| compound | symmetry | system | theory | result |
|---|---|---|---|---|
| Ga4SeTe5 | R-3m | on the lattice of Sb4SeTe5 | optB88-vdW | D(E) averaged from about 0.2 eV below to about 0.2 eV above E_F 0.600 states/eV per atom |
| rock-salt NbC | Fm-3m | at 1.5 GPa | BLYP | D(E) averaged from about 0.2 eV below to about 0.2 eV above E_F 0.396 states/eV per atom; Fermi velocity averaged over the Fermi surface 7.570 10⁵ m/s; isotropically averaged Drude plasma energy 7.169 eV; orientation-averaged ρλ product 7.345 10⁻¹⁶ Ω m² |